First-principles data

L21 SnNbCo2 was studied in r2SCAN, where its net spin moment equals 0.75 μB/atom. When it is measured, the saturation moment per atom is 0.13 μB (L2_1). orthorhombic PtZn2O4 in Imma was studied in r2SCAN, where its net spin moment equals 0.00 μB/atom. Sc6As3Se2 in C2/m was studied in r2SCAN, where its net spin moment equals 0.00 μB/atom. Within r2SCAN+rVV10, orthorhombic SnAu2Sr2 in Immm is found to have a net spin moment of 0.00 μB/atom.